{"compound": "the reaction Co(CO)3(NO)* → Co(CO)3* + NO* on Si-terminated CoSi2(111) precovered with 8.1 H per nm²", "system": "1.12 nm² cell", "method": "RPBE//rev-vdW-DF2", "remark": "counts from the reactant's rearranged layer; the top may be too high, as its layer is in a higher form than the reactant's; the clean surface's value is doubtful; DFT didn't follow the whole path; it binds differently on the clean surface", "TS energy shift, covered minus clean surface, gas-referenced [eV]": 0.42}
{"compound": "N vacancy near the interface of pseudomorphic Al₀.₅Ga₀.₅N on GaN(0001)", "system": "interface 2 (N-polar (000-1) GaN vs Al₀.₅Ga₀.₅N), 4.1 Å into Al₀.₅Ga₀.₅N, NN: 2 Al + 2 Ga", "method": "hybrid DFT (HSE06)", "remark": "one site in one model; this method missed its lab check", "Hubbard U of the defect level, U_eff, with q = +2 as the middle charge state [eV]": -0.09, "Hubbard U of the defect level, U_eff, with q = +1 as the middle charge state [eV]": 2.78, "Hubbard U of the defect level, U_eff, with q = 0 as the middle charge state [eV]": 0.26}
{"compound": "B1 PbSe", "system": "F interstitial", "method": "hybrid DFT (HSE06)", "nearest-neighbour F–Pb distance, charge state -1 [Å]": 2.51}
{"compound": "zb-ZnS(110) with one H₂S per outermost Zn, 1/3 dissociated into SH + H", "system": "C atom (in C2H8N, which has no bond to the surface; bonded to 3 H and N; one of 2 alike) of reacted HNMe2 (turned into C2H8N (with H from the slab, with no bond to the surface)), surface coverage 0.82 nm⁻²", "method": "PBEsol ΔSCF on r2SCAN+rVV10 geometries", "remark": "not checked against measurements; the surface is metastable, as it has a lower form; other products may be lower", "core-level shift of C 1s, referenced to C bonded to 3 H and N in isolated gas-phase HNMe2 [eV]": 0.07}